Computed values

orthorhombic InAuPd$_3$ (space group No. 63); DFT-PBEsol; lowest optical phonon at the zone centre (negative if imaginary) 58.59 cm⁻¹
FrLi2As (space group Pmmn); DFT-PBEsol; lowest optical phonon at the zone centre (negative if imaginary) 27.27 cm⁻¹
Sn3Sb2As (space group I4/mmm); PET-OMAD-S (machine-learned potential); lowest optical phonon at the zone centre (negative if imaginary) -31.17 cm⁻¹
monoclinic Mn$_2$Ca$_2$P$_2$N (space group No. 12); MACE-MPA-0 (machine-learned potential); lowest optical phonon at the zone centre (negative if imaginary) 118.4 cm⁻¹